CaIr2SiGe (1 0 0) [P4/nmm, #129], 4.1 Å thin film by DFT (r2SCAN) → mean distance to the closest neighbouring atom 2.469 Å, height difference between the highest and lowest nuclei in the film 2.181 Å, shortest interatomic distance d_min 2.328 Å
Pb3Sn2Se4Te (11-20) [R3m, #160], 6.5 Å thin film by hybrid DFT (HSE06) → mean distance to the closest neighbouring atom 2.744 Å, height difference between the highest and lowest nuclei in the film 4.599 Å, shortest interatomic distance d_min 2.512 Å
Y8FeGa2 (1 1 0) [C2/m, #12], 4.8 Å thin film by DFT (r2SCAN) → mean distance to the closest neighbouring atom 2.744 Å, height difference between the highest and lowest nuclei in the film 4.124 Å, shortest interatomic distance d_min 2.531 Å
K2LiInAs2 (1 1 0) [Cmce, #64], 4.9 Å thin film by hybrid DFT (HSE06) → mean distance to the closest neighbouring atom 2.818 Å, height difference between the highest and lowest nuclei in the film 4.270 Å, shortest interatomic distance d_min 2.492 Å
Hf2RuRh (1 1 0) [P4/mmm, #123], 9.1 Å thin film by DFT (r2SCAN) → mean distance to the closest neighbouring atom 2.707 Å, height difference between the highest and lowest nuclei in the film 6.974 Å, shortest interatomic distance d_min 2.613 Å
Ge5SSe3Te (11-20) [R3m, #160], 4.0 Å thin film by hybrid DFT (HSE06) → mean distance to the closest neighbouring atom 2.531 Å, height difference between the highest and lowest nuclei in the film 2.120 Å, shortest interatomic distance d_min 2.361 Å
Zn2OS [I-42d], (110) surface, 8.7 Å film by hybrid DFT (HSE06) → mean distance to the closest neighbouring atom 2.024 Å, height difference between the highest and lowest nuclei in the film 7.538 Å, shortest interatomic distance d_min 1.860 Å
LaPSe (1 1 0) [Pnma, #62], 10.3 Å thin film by DFT (r2SCAN) → mean distance to the closest neighbouring atom 2.669 Å, height difference between the highest and lowest nuclei in the film 10.54 Å, shortest interatomic distance d_min 2.192 Å
BiF2Cl (0 0 1) [Cmcm, #63], 3.6 Å thin film by hybrid DFT (HSE06) → mean distance to the closest neighbouring atom 2.359 Å, height difference between the highest and lowest nuclei in the film 2.600 Å, shortest interatomic distance d_min 2.323 Å
Ta4C2SbAs (11-20) [P-6m2, #187], 5.0 Å thin film by DFT (r2SCAN) → mean distance to the closest neighbouring atom 2.279 Å, height difference between the highest and lowest nuclei in the film 4.218 Å, shortest interatomic distance d_min 2.075 Å
InSiO3 (11-20) [P-31m, #162], 4.8 Å thin film by hybrid DFT (HSE06) → mean distance to the closest neighbouring atom 1.757 Å, height difference between the highest and lowest nuclei in the film 4.268 Å, shortest interatomic distance d_min 1.620 Å
Zr4VN4 (1 0 1) [I4/m, #87], 7.6 Å thin film by DFT (r2SCAN) → mean distance to the closest neighbouring atom 2.092 Å, height difference between the highest and lowest nuclei in the film 6.668 Å, shortest interatomic distance d_min 2.019 Å
HfTi3Cu2 (1 1 0) [P4mm, #99], 8.4 Å thin film by DFT (r2SCAN) → mean distance to the closest neighbouring atom 2.568 Å, height difference between the highest and lowest nuclei in the film 6.599 Å, shortest interatomic distance d_min 2.512 Å
Ti2W3, (0001) film, about 9 Å thick ({111} on the underlying cubic axes), with Al for the outermost Ti by DFT (PBEsol) → mean distance to the closest neighbouring atom 2.599 Å, z_max − z_min of the atomic positions 7.830 Å, nearest-neighbor distance between a substituted site and the rest of the film 2.645 Å
YCoGa (10-10) [P-62m, #189], 11.9 Å thin film by DFT (r2SCAN) → mean distance to the closest neighbouring atom 2.598 Å, height difference between the highest and lowest nuclei in the film 10.60 Å, shortest interatomic distance d_min 2.497 Å
Sr4SbBr5 (0 1 0) [C2/m, #12], 6.9 Å thin film by DFT (r2SCAN) → mean distance to the closest neighbouring atom 3.084 Å, height difference between the highest and lowest nuclei in the film 5.951 Å, shortest interatomic distance d_min 3.022 Å
ScTiAg4 (1 1 0) [P4/mmm, #123], 9.7 Å thin film by DFT (r2SCAN) → mean distance to the closest neighbouring atom 2.815 Å, height difference between the highest and lowest nuclei in the film 7.764 Å, shortest interatomic distance d_min 2.793 Å
RuCuZn2 (1 1 0) [Fm-3m, #225], 8.3 Å thin film by DFT (r2SCAN) → mean distance to the closest neighbouring atom 2.532 Å, height difference between the highest and lowest nuclei in the film 6.623 Å, shortest interatomic distance d_min 2.512 Å
YRh2PdGa4 (11-20) [R-3m, #166], 4.2 Å thin film by DFT (r2SCAN) → mean distance to the closest neighbouring atom 2.532 Å, height difference between the highest and lowest nuclei in the film 2.770 Å, shortest interatomic distance d_min 2.458 Å
ZrNbSb (1 0 0) [Pnma, #62], 14.7 Å thin film by DFT (r2SCAN) → mean distance to the closest neighbouring atom 2.815 Å, height difference between the highest and lowest nuclei in the film 13.31 Å, shortest interatomic distance d_min 2.684 Å
Zn2In2S5 [R3m, #160], isolated sheet, number of layers: 2 by rev-vdW-DF2 → mean distance to the closest neighbouring atom 2.404 Å, z_max − z_min of the atomic positions 28.13 Å, average spacing between neighboring layers 15.40 Å
Hf2ZrNbN4 (11-20) [P-6m2, #187], 4.6 Å thin film by DFT (r2SCAN) → mean distance to the closest neighbouring atom 2.078 Å, height difference between the highest and lowest nuclei in the film 3.073 Å, shortest interatomic distance d_min 2.000 Å
YZr5Zn6 (0 0 1) [Immm, #71], 7.1 Å thin film by DFT (r2SCAN) → mean distance to the closest neighbouring atom 2.871 Å, height difference between the highest and lowest nuclei in the film 4.934 Å, shortest interatomic distance d_min 2.786 Å
WC-type ZrSe [P-6m2], (11-20) surface, 5.3 Å film by DFT (r2SCAN) → mean distance to the closest neighbouring atom 2.722 Å, height difference between the highest and lowest nuclei in the film 4.055 Å, shortest interatomic distance d_min 2.703 Å
Tl2ZnF4 [I4/mmm], (100) surface, 10.3 Å film by hybrid DFT (HSE06) → mean distance to the closest neighbouring atom 2.216 Å, height difference between the highest and lowest nuclei in the film 8.253 Å, shortest interatomic distance d_min 1.918 Å
BaPt2AsSb (1 0 0) [P21/m, #11], 9.4 Å thin film by DFT (r2SCAN) → mean distance to the closest neighbouring atom 2.719 Å, height difference between the highest and lowest nuclei in the film 7.705 Å, shortest interatomic distance d_min 2.449 Å
CdSn3Te4 (1 1 0) [P4/mmm, #123], 15.5 Å thin film by DFT (r2SCAN) → mean distance to the closest neighbouring atom 3.016 Å, height difference between the highest and lowest nuclei in the film 12.63 Å, shortest interatomic distance d_min 2.943 Å
Hf2PdAu3 (1 1 0) [P4mm, #99], 7.4 Å thin film by DFT (r2SCAN) → mean distance to the closest neighbouring atom 2.799 Å, height difference between the highest and lowest nuclei in the film 5.063 Å, shortest interatomic distance d_min 2.695 Å
HfZrBi (1 1 0) [I4mm, #107], 5.3 Å thin film by DFT (r2SCAN) → mean distance to the closest neighbouring atom 2.842 Å, height difference between the highest and lowest nuclei in the film 3.904 Å, shortest interatomic distance d_min 2.701 Å
Mg2PdBi (1 1 0) [P4/mmm, #123], 4.6 Å thin film by DFT (r2SCAN) → mean distance to the closest neighbouring atom 2.728 Å, height difference between the highest and lowest nuclei in the film 2.799 Å, shortest interatomic distance d_min 2.577 Å
Ba2NiF6, (0001) film, about 9 Å thick (on the ordered crystal's own axes), with Ca for the outermost Ba by DFT (PBEsol) → mean distance to the closest neighbouring atom 2.091 Å, z_max − z_min of the atomic positions 6.513 Å, nearest-neighbor distance between a substituted site and the rest of the film 2.289 Å
Pd3Te2 [R32], (0001) surface, 7.9 Å film by DFT (r2SCAN) → mean distance to the closest neighbouring atom 2.653 Å, height difference between the highest and lowest nuclei in the film 6.955 Å, shortest interatomic distance d_min 2.618 Å